Calculations on CrCuO3 (#12) with HSE yield a calculated smallest valence-to-conduction band separation at the same k-point of 0.68 eV.